Q: What does DFT-r2SCAN give for the Be interstitial (Be_i) in Zr6ZnN4 (Cmcm)?
A: The change of the cell's net moment with one Be atom added is 0.00 μB.